DFT results

* Ir$_2$BC$_3$ in Fmm2, no. 42: PBEsol (remark: without LO-TO splitting) maximum zone-center phonon frequency (no LO-TO splitting) 1293 cm^-1